Calculated properties

Experiment gives undoped ZnO (wurtzite, P63mc) a band gap of 3.35 eV (300 K, direct).
Q: What does r2SCAN give for Te substituting for Zn in wurtzite ZnO in P63mc (5.56% Te)?
A: The computed widest DOS gap near the Fermi level E_F is 1.046 eV and the computed highest occupied to lowest unoccupied eigenvalue gap is 0.454 eV.